{"formula": "initially clean asymmetric-dimer Si(100)-p(2×2) with Br added to a coverage of 13.5 × 10¹⁴ atoms/cm²", "case": "recoil ejection of SiBr3 from the surface, kick along the outward normal to the group SiBr3 as a whole, which has 1 Si-Si bond to the surface and whose Si lies 2.04 Å below the highest atom, 1.18 nm² cell at 0 K, one trajectory after a recoil of 2.562 eV, the departing fragment being the kicked atoms with any ligands that hung on them, less any that have broken away", "xc": "r2SCAN molecular dynamics", "Δz(t = 39.58 fs) of the outgoing fragment [Å]": 0.52, "Δz(t = 83.3 fs) of the outgoing fragment [Å]": 1.01, "Δz(t = 146.89 fs) of the outgoing fragment [Å]": 1.53, "Δz(t = 337.68 fs) of the outgoing fragment [Å]": 2.00, "Δz(t = 476.79 fs) of the outgoing fragment [Å]": 2.51, "Δz(t = 596.03 fs) of the outgoing fragment [Å]": 3.01}
{"formula": "hydroxylated monoclinic HfO2(-111), with 2.3 terminal OH and 2.3 bridging OH per nm², then modified (OH replaced by Cl: 3.1 per nm²)", "case": "recoil ejection of Hf from the surface, kick along the outward normal to the Hf atom, which has 5 Hf-O and 2 Hf-Cl bonds to the surface and lies 1.83 Å below the highest atom, 1.31 nm² cell at 0 K, one trajectory after a recoil of 20.13 eV, the departing fragment being the kicked atoms with any ligands that hung on them, less any that have broken away", "xc": "r2SCAN molecular dynamics", "Δz(t = 11.8 fs) of the outgoing fragment [Å]": 0.54, "Δz(t = 23.8 fs) of the outgoing fragment [Å]": 1.04, "Δz(t = 37.3 fs) of the outgoing fragment [Å]": 1.53, "Δz(t = 53.8 fs) of the outgoing fragment [Å]": 2.03, "Δz(t = 74.8 fs) of the outgoing fragment [Å]": 2.52, "Δz(t = 104.8 fs) of the outgoing fragment [Å]": 3.00}
{"formula": "reconstructed a-SiO2 surface with free OH groups, further modified with 5.5 HF per nm²", "case": "recoil ejection of SiF2 from the surface, kick along the outward normal to the group SiF2 as a whole, which has 2 Si-O bonds to the surface and whose Si lies 2.10 Å below the highest atom, 1.45 nm² cell at 0 K, one trajectory after a recoil of 19.89 eV, the departing fragment being the kicked atoms with any ligands that hung on them, less any that have broken away", "xc": "r2SCAN molecular dynamics", "remark": "a learned potential made the glass", "Δz(t = 72.84 fs) of the outgoing fragment [Å]": 3.50, "Δz(t = 95.34 fs) of the outgoing fragment [Å]": 4.01, "Δz(t = 119.34 fs) of the outgoing fragment [Å]": 4.51, "Δz(t = 152.34 fs) of the outgoing fragment [Å]": 5.02}